DFT results

Sm₂BiO₂ (I4/mmm) by HSE06 → mean density of states in a window of roughly ±0.2 eV centred on EF 0.135 states/eV per atom, spin polarisation near the Fermi level 21.05 %, maximum atom-resolved spin moment 4.929 μ_B
In₄AlP₄Sb (Imm2) by r2SCAN → Hill-averaged shear modulus GH 33.18 GPa, aggregate Young's modulus Y (VRH) 85.26 GPa, Poisson's ratio from the Hill-averaged bulk and shear moduli 0.285, hardness (Vickers, empirical estimate) 5.011 GPa, longitudinal sound speed in the polycrystalline material 4.875 km/s
W₂CrTe₄Se₂ (P3m1), spins ferromagnetic by r2SCAN+rVV10 → cell parameter a 3.512 angstrom, lattice constant c 20.89 angstrom, ρ 8.098 g/cm³, mean NN distance 2.656 angstrom
OsSn₂ (I4/mcm), +3% uniaxial strain along [100] by r2SCAN (remark: doubtful: the cell's symmetry or starting geometry may have kept it from a lower structure) → lattice constant c 5.672 angstrom, mean NN distance 2.816 angstrom, shortest Os–neighbor distance in the first coordination shell 2.816 angstrom, distance from osmium to the furthest atom in its first coordination sphere 2.844 angstrom, mean transverse strain ε_trans -0.816 %
Cr₅Ir (P4/mmm), +1.5% biaxial strain in the (001) plane by AM05 → mean density of states in a window of roughly ±0.2 eV centred on EF 1.042 states/eV per atom
Mo₂SSeTe₂ (R3m) by GAM → electron effective mass 0.99 m_e
CdBr₂, 2D form, +2% uniaxial strain in its plane, at right angles to a shortest lattice vector by PBEsol → theoretical minimum vertical band gap 3.271 eV
Fe6Co (R-3m) by MEAM (force field) (remark: without LO-TO splitting) → highest phonon wavenumber at q = 0 (without LO–TO splitting) 289 cm-1
ZnSnS3 (R-3) by PET-OMat-S (machine-learned potential) (remark: doubtful: it includes the strain energy of another functional's geometry) → ΔHf -0.44 eV per atom
CaAg₂S₂ (P3̄m1), at 20 GPa by GW (G₀W₀@HSE06) → strong-absorption edge at α = 10 × 10⁴ cm⁻¹ 4.097 eV, power reflection coefficient at 589 nm 21.18 %, refractive index at 589 nm 2.705, k at 589 nm 0.000, refractive index at 193 nm 2.728, k at 193 nm 1.677
Sn₂GeTeSe₃ (P1), P1 order with 42% unlike pairs by PET-OMat-S (machine-learned potential) → cell volume per atom 28.3 A^3/atom
CdPb₂SnS₄ (C2/m) by PET-OMat-S (machine-learned potential) → lowest zone-centre optic mode frequency (negative when imaginary) 34.28 cm-1